First-principles data

zirconium monocarbide in No. 225, platinum impurity atoms dissolved, chemical potentials bounded by the elemental phases or spontaneous vacancy formation, competing compounds not considered by PBEsol on r2SCAN geometries (remark: the same calculation in r2SCAN missed its lab check) -> Zr-rich equilibrium activation enthalpy of diffusion via V_C, with its most stable site as the zero of energy 3.07 eV, activation energy for C-vacancy-mediated diffusion at equilibrium under C-rich conditions, referenced to the most stable site 4.37 eV